tetragonal (P42/nmc) HfO2 with Eu on 6.25% of the cation sites and compensating vacancies on 1.56% of the O sites (stress-free, one quasi-random Hf30Eu2O63 cell) was studied in r2SCAN (remark: the same calculation in r2SCAN+rVV10 missed its lab check; the tetragonal cell is distorted, and is tetragonal only on average), where its E − E_Pca2_1 equals 32.0 meV per formula unit. Within RPBE//r²SCAN+rVV10, the reaction SbH3(g) → SbH2* + H* (dissociative adsorption; SbH2 goes to the Sn atom and H to the Ge atom) at the two atoms of one dimer (bare Ge and bare Sn) on hydrogen-passivated (2×1) reconstruction of the germanium (001) surface, outside the reaction site (2.56 nm² surface cell) (remark: not checked against measurements) is found to have an energy of adsorption before reaction, with negative values for bound states of -0.20 eV and an energy change from the separated reactants to the product, at the best site located of -1.18 eV. Within r2SCAN, one F atom captured by the Si monovacancy in tungsten disilicide (I4/mmm, #139) (remark: not checked against measurements) is found to have a log10 of the vacancy concentration per host atom required to trap 50% of the F at 100 °C of -58.0, a log10 of the vacancy concentration per host atom required to trap 50% of the F at 400 °C of -32.2 and a log10 of the vacancy concentration per host atom required to trap 50% of the F at 800 °C of -20.3. a-Ga-Zn-O (Ga:Zn = 1:2) containing an O_i defect (site hosting a peroxide anion at net defect charge 0, cation–O distances 1.86 Å (Ga) and 2.09 Å (Zn) for one atom, 1.91 and 2.12 Å (both Zn) for the other) was studied in DD-PBE0 (remark: a learned potential made the glass; not checked against measurements, and a related check on crystals missed; a single hole may be bound too weakly; one site in one model; includes a lasting rearrangement of the glass; a lower form of another sort isn't counted), where its Ec − ε(0/-1) equals 1.52 eV, its Ec − ε(-1/-2) equals 2.21 eV, its acceptor ionization energy (0/-1) equals 2.47 eV and its ε(-1/-2) − Ev equals 1.77 eV. The reaction Sc* + 3 F* + HNMe2(g) → Sc vacancy + ScF2(NMe2)(g) + HF(g) at a top Sc atom (originally bonded to 6 F) on ScF3(100) at its sixfold site (1.62 nm² cell) was studied in HSE06-D3(BJ)//r²SCAN+rVV10 (remark: r2SCAN+rVV10 missed its lab check on which materials etch; includes a rearrangement of the surface; the vacancy's form may be peculiar to r2SCAN+rVV10), where its total reaction energy per atom removed equals 6.24 eV. Within r2SCAN, P on In's site next to P on In's site in zinc-blende InP (F-43m) (charge -2, C1 symmetry, local vibrational mode: the 3rd highest of 10 found about its light atoms, mainly a stretch of P-P) (remark: further local modes may be missing) is found to have a wave number within the harmonic approximation of 421 cm⁻¹ and a vibrational wavenumber in the harmonic approximation using a cell with 64 sites and a single k point of 420 cm⁻¹. Within PBEsol ΔSCF on r²SCAN+rVV10 geometries, a C atom (bonded to 3 H and N; C-N 1.49 Å; one of 6 alike) of intact adsorbed Ti(NMe2)4 on bare β-Si3N4(0001) (coverage 0.67 per nm²) (remark: not checked against measurements; the surface is metastable, as it has a lower form; at best metastable, as a reacted form is lower) is found to have a C 1s BE shift, ref. C bonded to 3 H and N in gaseous Ti(NMe2)4, averaged over 8 such atoms of 0.47 eV. Within rev-vdW-DF2, an antiparallel bilayer of CdI2-type ZnBr2 on ZrSe2 in AbC CbA stacking (sites labeled bottom to top, uppercase for anions and lowercase for cations, strained to the same lattice parameter) (remark: not checked against measurements) is found to have an out-of-plane potential difference (top minus bottom, in vacuum) of 128.5 mV.